Simulation summary

crystal; space group; case; functional; remark; formation energy (E_F = E_g/2) [eV]; thermodynamically stable charge state at E_F = E_VBM + E_g/2 [e]
MgZnSe2; P-4m2; Nb on Mg's site, an ordered alloy, with the pure elements as reservoirs; r2SCAN+rVV10 with HSE06 band edges; not checked against measurements; 2.62; 1
rhombohedral Sb2Te3; -; Fe_i center, with the pure elements as reservoirs; r2SCAN+rVV10 with HSE06 band edges; "an unsure finite-size correction; a lower state may be missing; not checked against measurements"; 1.39; 1
monoclinic WO3 (tungsten oxide); P21/c; Ni_i center, with the pure elements as reservoirs; rev-vdW-DF2 with HSE06 band edges; "a lower state may be missing; not checked against measurements"; -1.47; 3
tetragonal Zn2SnO4 (zinc tin oxide); P4122; Mo_i center, with the pure elements as reservoirs; rev-vdW-DF2 with HSE06 band edges; "a lower state may be missing; the guest may have taken a host atom's site; an unsure finite-size correction; not checked against measurements"; -0.37; 4